First-principles data

Formula & Symmetry & System & Method & Remark & Result \\
\hline
zinc-blende SiGe & - & oxygen-oxygen pair (O_i–O_i), an ordered alloy, charge 0, atom: O with 1 Si at 1.61 Å and 1 Ge at 1.82 Å, part of the defect & HSE06 ΔSCF on r2SCAN geometries & such values missed their lab check; one k-point can split like atoms by about 0.3 eV & O 1s XPS chemical shift vs. interstitial O (q = 0) 0.22 eV \\
gaseous AlMe2(StBu) & - & name: (tert-butanethiolato)dimethylaluminium & B2GP-PLYP-D3(BJ)//ωB97X-D3(BJ) & not checked against measurements & vertical IE 8.75 eV; adiabatic IP 8.23 eV; adiabatic EA 0.13 eV; VDE of the anion 1.11 eV \\
beta-Si3N4 & P63/m & interstitial H next to interstitial O, net spin 1 μB at charge -2 and 0 μB at charge -3, in a metastable form at charge -3 & r2SCAN & one charge is never the lowest (negative U); the pair isn't bound at some charges; one charge would lose its carrier to a band; such values missed their lab check & reorganisation energy λ for q = -2, starting at the q = -3 equilibrium geometry 1.96 eV; SHR in charge state -2, from the geometry of charge state -3 42; effective mode energy in charge state -2, one-dimensional -2/-3 configuration coordinate 44 meV; effective mode energy in charge state -3, one-dimensional -2/-3 configuration coordinate 50 meV; photoluminescence linewidth at 0 K for recombination of a valence-band hole with the defect in charge state -3 0.78 eV \\
oxidation by aqueous peracetic acid (PAA) of the Ge–Ge bond in germanium modeled as a GeF3–GeH3 cluster & - & 3 additional explicit water molecules, 1 M etchant, stepwise oxidation & ωB97M-V/C-PCM//B3LYP-D4 & this method missed its lab check & G(product complex) − G(separated reactants) at 25 °C -367.2 kJ mol⁻¹ \\
silicon (100) surface, 2×1 dimer reconstruction, with one hydrogen atom on each dimer atom & - & reaction Mo(C6H6)2 → Mo(C6H6)* + C6H6, A = 1.18 nm², P = 10 Pa & transition-state theory on optB88-vdW//r2SCAN+rVV10 & r2SCAN+rVV10 missed its lab check on sticking probabilities; a lower path may exist; other bonds change too; the saddle covers only part of the step & Arrhenius Ea of the reaction from the adsorbed state at 250 °C 1.53 eV; decadic logarithm of the rate coefficient in s⁻¹ for reaction out of the adsorbed state at 250 °C -1.5; log10(k_−1/s⁻¹) for the reverse step at 250 °C 2.5 \\
antifluorite diiridium phosphide & - & at the r2SCAN equilibrium geometry & LAK & the lattice has imaginary phonons at 295 K in one or more functionals & ρ₀λ product (constant mean free path approximation) 9.16 ×10⁻¹⁶ Ω m² \\
one F atom on free-standing graphene with a single C vacancy & - & - & r2SCAN+rVV10 & r2SCAN+rVV10 missed the one such barrier measured; only between two bound sites, not for getting free & penetration barrier through the sheet from the landing site 2.74 eV \\
an O vacancy with added N near the interface of amorphous HfO2 on amorphous In3GaZn2O8 & - & 2.9 Å into the amorphous In3GaZn2O8 from interface 1 & TASK & one site in one model; the glass itself may hold the carrier; the same calculation in HSE06 missed its lab check & ε(+2/-1) − E_VBM, a-In3GaZn2O8 0.68 eV \\